| formula | space group | functional | remark | net magnetization [μB per atom] |
|---|---|---|---|---|
| tetragonal CsLaCe2Br10 | #139 | r2SCAN+U | the magnetic order is undecided | 0.1 |
| trigonal Cu2CoCrO4 | #164 | r2SCAN+U | - | 0.0 |
| tetragonal Hf5FeTe2 | #140 | r2SCAN+rVV10 | - | 0.3 |
| tetragonal Hf3WOs4 | #139 | r²SCAN | - | 0.0 |
| rhombohedral BiCuTeBr2 | #160 | HSEsol | - | 0.0 |
| orthorhombic Pr2Co2Al | #71 | GGA-PBE | 4f moments left out | 0.0 |
| AgAuS | Pbcm | GGA-PBEsol | - | 0.0 |
| trigonal Mg2NCl | #156 | r²SCAN | - | 0.0 |
| TiCoSi | Pnma | GGA-PBE | - | 0.0 |
| tetragonal Mn5CoGa2 | #115 | r²SCAN | - | 0.2 |
| Sr3Al2Ge2 | Immm | r²SCAN | - | 0.0 |
| tetragonal EuRh2As2 | #139 | r²SCAN | - | 0.0 |
| Ba2PdH4 | Pnma | r2SCANh | - | 0.0 |
| Ra2AcSbO6 | R-3 | HSE | - | 0.0 |
| Cs2KU2Si4O14 | Cmmm | r²SCAN | the magnetic order is undecided | 0.1 |
| scheelite-type SrMoO4 | - | r²SCAN | - | 0.0 |
| FeVO4 | Cmmm | r2SCAN+U | - | 0.0 |
| orthorhombic perovskite NaTaO3 | #62 | GGA-PBE | - | 0.0 |
| tetragonal NiPdGe | #129 | r²SCAN | - | 0.0 |
| tetragonal RbBr2 | #139 | r2SCAN+rVV10 | - | 0.0 |
| orthorhombic Gd2Mg3Tl3 | #65 | LDA | - | 0.0 |
| Fe3RhB2 | Fmm2 | r²SCAN | - | 1.3 |
| tetragonal Pd3Zn4 | #139 | r²SCAN | - | 0.0 |
| Li2Pd(CO3)2 | P-1 | HSE | - | 0.0 |
| NiAlCrO4 | P4122 | r2SCAN+U | - | 0.0 |
| tetragonal Li2BaSnS4 | #121 | r2SCAN+rVV10 | - | 0.0 |
| rhombohedral PdZrF6 | #148 | GGA-PBE | - | 0.0 |
| cubic SrIrAs | #198 | GGA-PBE | - | 0.0 |
| WO3 | P63 | r2SCAN+D4 | - | 0.0 |
| GdAg2In | Fm-3m | GGA-PBE | - | 0.0 |
| trigonal K5NaS3 | #156 | HSEsol | - | 0.0 |
| rhombohedral Cs2TlAgF6 | #166 | r²SCAN | - | 0.0 |